IGZO (#10), W(In)-V(In) pair, Ga and Zn ordered in rows, charge +2, spin 1, on the In site with 6 O at a mean 2.19 Å and the In site with 6 O at a mean 2.19 Å, about C2 symmetry, nucleus: In with 6 O at 2.13 to 2.21 Å, 2.19 Å from the atom with the most spin
functional: HSE06
¹¹⁵In nuclear quadrupole coupling constant: 153 MHz
EFG asymmetry (Vxx − Vyy)/Vzz: 0.05
net spin within the atom's Voronoi cell: -0.009 electrons
atomic s spin population ρs (PAW sphere): -0.008 electrons
p-orbital spin population in the atom's PAW sphere: -0.012 electrons
d-orbital spin population in the atom's PAW sphere: 0.002 electrons

bixbyite In2O3 (Ia-3), Mg on In's site next to a vacancy of O, charge +2, spin 1/2, on the In site with 6 O at a mean 2.19 Å, about C1 symmetry, nucleus: In with 6 O at 2.12 to 2.36 Å, 4.62 Å from the atom with the most spin
functional: PBEsol on HSE06 geometries
¹¹⁵In nuclear quadrupole coupling constant: -121 MHz
net spin within the atom's Voronoi cell: 0.003 electrons